Calculated properties

Task: estimate the r²SCAN result for C40 NbSi2 (P6422, hexagonal) (-3.6% biaxial strain in the (0001) plane).
Answer: strain normal to the (0001) plane 1.474 %

Task: estimate the PW91 result for YMn6Sn6 (P6/mmm) (+1.2% uniaxial strain along [0001]).
Answer: net moment 1.02 μB/atom

Q: What does PBE+U give for Rb2B2VO6 (R-3m, rhombohedral)?
A: The energy of formation is -2.55 eV/atom.

Q: What does optB88-vdW give for Li4AuCuSb2 (R3m)?
A: The elastic constant C44 is 20.84 GPa.

Task: estimate the PBEsol result for NaLaRu2O6 (Imm2, orthorhombic).
Answer: net moment 0.24 μB/atom

Q: What does SevenNet-l3i5 (machine-learned potential) give for Sr6SnGeO2 (Pmma, orthorhombic) (Pmma order with 67% unlike pairs)?
A: The volume is 27.1 Å³/atom.

Task: estimate the PBE+U result for ScCu2GaO4 (P-3m1, trigonal) (-0.8% uniaxial strain along [0001]).
Answer: volume 12.3 Å³/atom

Q: What does PBE give for Ga6PAs2Sb3 (Pm, monoclinic) (+1.5% uniaxial strain along [001], other dimensions held)?
A: The mean distance to the nearest neighbour is 2.525 Å, the shortest distance from As to its first shell of neighbours is 2.493 Å and the longest distance from As to its first shell of neighbours is 2.543 Å.

Q: What does PBEsol give for Pb2SrHfO6 (Fm-3m, cubic)?
A: The density of states within about 0.2 eV of the Fermi level is 1.262 states/eV per atom.

Task: estimate the WC result for BaPbCl6 (R-3m).
Answer: mean electron mass 0.22 m_e

Task: estimate the PBEsol result for Sc4InN5 (R-3m, rhombohedral) (+1% biaxial strain in the (0001) plane).
Answer: hole mass (harmonic mean over directions) 0.527 m_e, energy relative to the unstrained cell 3.184 meV/atom and mean in-plane stress, positive in tension 4.585 GPa

Q: What does LDA give for InGaAl2N4 (P-42m, tetragonal) (-1.6% uniaxial strain along [001])?
A: The theoretical smallest direct gap is 2.029 eV.